r²SCAN on r²SCAN+rVV10 geometries gives a surface O atom (bonded to 2 Al, and to Si of the adsorbate; 0.3 Å above the adsorbate-free surface's top heavy atom) beside intact adsorbed SiH2(NHtBu)2 on bare alpha-Al$_2$O$_3$ (0001) (surface coverage 0.73 nm⁻²) (remark: partly dissociated, with a bond stretched by over 18%; a bond of the surface opens) a Bader charge on O in the ground state of -1.66 e and an O Bader charge (core-hole state, incl. hole charge) of -0.97 e.
r²SCAN on r²SCAN+rVV10 geometries gives an O atom (bonded to C, and to Ir of the surface) of intact adsorbed hexafluoroacetylacetone (enol) on Ir(111), with a quarter layer of O in fcc hollows (2×2) (coverage 0.98 per nm²) (remark: a bond of the surface opens) a Bader charge on O in the ground state of -1.09 e, an O Bader charge (core-hole state, incl. hole charge) of -0.72 e and a Bader electron gain ΔN of the adsorbate in response to core ionization (overestimates the transferred charge) of 0.81.
r2SCAN predicts that tin-site indium next to oxygen-site fluorine in rutile tin dioxide (charge state 0) has an average net Bader charge of 3 oxygen atoms at a distance of 3.2 Å from the defect centre of -1.29 e, an average net Bader charge of 2 oxygen atoms at a distance of 3.8 Å from the defect centre of -1.28 e, an atoms-in-molecules (AIM) charge of one oxygen atom 4.0 Å from the defect's center of -1.28 e and an atoms-in-molecules (AIM) charge of one tin atom 4.1 Å from the defect's center of 2.58 e.
r2SCAN predicts that Sn on Al's site in rhombohedral LaAlO3 (space group R-3c) (charge +1, atom: O with 1 Al at 1.87 Å, 1 Sn at 2.00 Å and 4 La at 2.51 to 3.02 Å, 2.0 Å from the defect) has a ground-state Bader charge of O of -1.46 e and a defect-induced change in the Bader charge on oxygen of 0.09 e.
r2SCAN predicts that S on O's site next to interstitial H in α-quartz SiO2 (space group P3221) (charge +1) has an atoms-in-molecules (AIM) charge of one oxygen atom 3.3 Å from the defect's center of -1.61 e, an average net Bader charge of 2 oxygen atoms at a distance of 3.4 Å from the defect centre of -1.62 e, an atoms-in-molecules (AIM) charge of one oxygen atom 3.5 Å from the defect's center of -1.61 e, an atoms-in-molecules (AIM) charge of one oxygen atom 3.6 Å from the defect's center of -1.62 e and an atoms-in-molecules (AIM) charge of one silicon atom 3.7 Å from the defect's center of 3.23 e.
r²SCAN on r²SCAN+rVV10 geometries predicts that a surface O atom (bonded to Hf, and to Mo of the adsorbate; accepting an H bond from O; 0.1 Å above the adsorbate-free surface's top heavy atom) beside the adsorbed product of the step O-MoO2Cl* + H2O → O-MoO2(OH)* + HCl (earlier: MoO2Cl2 binds at O-H and loses Cl as HCl) on surface-hydroxylated m-HfO$_2$($\bar{1}$11) (2.3 OH_t and 2.3 OH_br per nm²) (surface coverage 0.76 nm⁻²) (remark: the product may have lower forms) has a Bader charge on O in the ground state of -1.05 e and an O Bader charge (core-hole state, incl. hole charge) of -0.68 e.
r²SCAN on r²SCAN+rVV10 geometries predicts that an O atom (in C2H5O3Zn; bonded to 2 O) of the adsorbed product of the step O-ZnEt* + O3 → O-Zn(OOOEt)* (earlier: ZnEt2 binds at O-H and loses Et as C2H6) on hydroxyl-terminated wurtzite ZnO(0001) with bridging OH at a surface density of 5.6 nm⁻² (surface coverage 0.92 nm⁻²) (remark: the slab has an unscreened polarization field; the product may have lower forms; less sure, as electrons probably drifted into a level that the hole pulls down) has an O Bader charge (core-hole state, incl. hole charge) of 0.00 e and a Bader electron gain ΔN of the adsorbate in response to core ionization (overestimates the transferred charge) of 0.35.
r2SCAN predicts that zirconium-site germanium in monoclinic zirconia (charge state -2) has an atoms-in-molecules (AIM) charge of one oxygen atom 1.9 Å from the defect's center of -1.31 e, an average net Bader charge of 2 oxygen atoms at a distance of 2.0 Å from the defect centre of -1.31 e, an average net Bader charge of 3 oxygen atoms at a distance of 2.6 Å from the defect centre of -1.31 e, an atoms-in-molecules (AIM) charge of one oxygen atom 2.7 Å from the defect's center of -1.32 e, an atoms-in-molecules (AIM) charge of one zirconium atom 3.1 Å from the defect's center of 2.65 e and an average net Bader charge of 2 zirconium atoms at a distance of 3.4 Å from the defect centre of 2.66 e.
r2SCAN gives hydrogen in an interstitial position next to an indium vacancy in IGZO (space group P2/m) (Ga and Zn ordered in rows, charge -2, on the In site with 6 O at 2.15 to 2.21 Å, atom: O with 1 Zn at 1.89 Å and 2 In at 2.06 Å, 2.4 Å from the defect) a ground-state Bader charge of O of -1.26 e and a defect-induced change in the Bader charge on oxygen of 0.02 e.
r²SCAN on r²SCAN+rVV10 geometries predicts that an O atom (bonded to C, and to Si and Ti of the surface) of intact adsorbed acetone on bare C54-phase TiSi$_2$(001) (surface coverage 0.64 nm⁻²) (remark: the thin slab distorts; the surface is metastable, as it has a lower form) has a Bader charge on O in the ground state of -1.34 e, an O Bader charge (core-hole state, incl. hole charge) of -0.83 e and a Bader electron gain ΔN of the adsorbate in response to core ionization (overestimates the transferred charge) of 0.45.
r²SCAN on r²SCAN+rVV10 geometries gives an O atom (in C4H12HfO4; bonded to C and Hf; one of 2 alike) of reacted Hf(OMe)4 (turned into C4H12FHfO4 (with F from the slab, on Si)) on β-Si3N4(0001) with 6.0 F and 6.0 NH per nm² (surface coverage 0.67 nm⁻²) (remark: other products may be lower) a Bader charge on O in the ground state of -1.23 e, an O Bader charge (core-hole state, incl. hole charge) of -0.70 e, a Bader electron gain ΔN of the adsorbate in response to core ionization (overestimates the transferred charge) of 0.11 and a range of initial-state O 1s core-level shifts among like atoms (max − min) of 0.08 eV.
r²SCAN on r²SCAN+rVV10 geometries gives an O atom (bonded to H and C) of intact adsorbed acetic acid on pristine MgO (100) facet (surface coverage 0.71 nm⁻²) (remark: at best metastable, as a reacted form is lower) a Bader charge on O in the ground state of -1.21 e.